DFT results

(1 1 0) In14WN16 surface [Pmn21] / r²SCAN / surface energy: 1.39 J/m²
(1 0 0) diamond-cubic Ge surface [Fd-3m] / r²SCAN / surface energy: 1.10 J/m² [lab value: Ge (Fd-3m): surface energy 1.06 J/m² ({111} implied)]
(1 0 -1) NiTe3 surface [C2/m], no spin / r2SCAN+rVV10 / surface energy: 0.35 J/m²
(0 1 0) Zn7MnV16O48 surface [C2/m] / r²SCAN / surface energy: 0.89 J/m²
(1 1 0) Li3Ca2PN4 surface [P21] / r²SCAN (remark: may be polar) / surface energy: 1.17 J/m²
UTi7N8 [Fm-3m], (100) surface / r²SCAN / surface energy: 1.40 J/m²
(1 0 2) YHf2Ir2 surface [I4/mmm] / r²SCAN / surface energy: 1.77 J/m²
(1 1 0) TiNiPd surface [P4/nmm], no spin / r²SCAN / surface energy: 1.76 J/m²